Crystal & Symmetry & Functional & Formation enthalpy [eV/atom] \\
\hline
As$_2$O$_2$Se & I4/mmm, tetragonal & BEEF-vdW & -0.46 \\